Calculated properties

DFT-r2SCAN predicts that Fe1 Ga1 Pt2 (I4/mmm) (-2% uniaxial strain parallel to [001]) has a density of states within about 0.2 eV of the Fermi level of 0.379 states/eV per atom, a mean Fermi velocity of 5.715 10⁵ m/s, a spin polarisation near the Fermi level of -47.40 % and a largest spin moment on one atom of 3.105 μB.
SevenNet-l3i5 (machine-learned potential) gives TiCo3 (Pm-3m) (on the lattice of ZrCo3) a longitudinal speed of sound in a polycrystal of 5.064 km/s, a transverse speed of sound in a polycrystal of 2.136 km/s and an elastic Debye temperature of 304.1 K.
DFT-PBEsol gives Cd1 Se2 Te2 Zn3 (Pmm2) a hole mass (harmonic mean over directions) of 0.174 m_e, a shear modulus (Hill average) of 21.96 GPa, a Young's modulus (Hill average) of 58.04 GPa, a Poisson's ratio (Hill average) of 0.321 and a longitudinal speed of sound in a polycrystal of 3.842 km/s.
PET-OMAD-S (machine-learned potential) gives Al1 Ga1 S1 Se1 Te1 (P1) (43% unlike-species pairs, P1 ordering) an energy relative to the P1 order with 71% unlike pairs of 4.659 meV/atom.
DFT-PBEsol gives La2 Sc1 Te1 (Cmme) a density of states within about 0.4 eV of the Fermi level of 1.331 states/eV per atom.
PBE+U predicts that Ba3Ta2CrO9 (C2/m) has a largest spin moment on one atom of 3.680 μB.
DFT-PBEsol predicts that Bi1 Fe2 Pd9 (I4/mmm) (pressurized to 5 GPa) (remark: not the ground state) has a lattice constant a of 5.493 Å, a lattice constant c of 23.20 Å, a density of 12.13 g/cm³, a mean distance to the nearest neighbour of 2.700 Å, a shortest distance from Bi to its first shell of neighbours of 2.747 Å and a longest distance from Bi to its first shell of neighbours of 2.794 Å.
DFT-PBEsol predicts that Co2 Hf1 Zn2 Zr1 (Amm2) (under +3% shear between [010] and [100]) has a density of states within about 0.2 eV of the Fermi level of 0.568 states/eV per atom, an energy relative to the unstrained cell of 4.566 meV/atom and a shear stress of 3.337 GPa.